## coherent epitaxial V layer on clean c-TaN(100)
RPBE results
remark: the same calculation in r2SCAN+rVV10 missed its lab check on wetting; depends on the slab's thickness, as the crystal is unstable; a layer relaxed to another structure in this method; a soft, vacancy-free slab, unlike the real crystal
per-atom energy of deposited monolayer 1 relative to the unstrained bulk metal (negative if the film wets the substrate): 0.56 eV
surface energy change Δγ at 1 ML, with the film metal referenced to its bulk: 0.93 J/m^2
binding energy per atom of the first monolayer relative to free atoms (positive = bound): 4.28 eV